Calculated properties

SrCaPt3O8 (space group R3m, no. 160)
functional: MACE-MPA-0 (machine-learned potential)
ΔEf: -1.51 eV per atom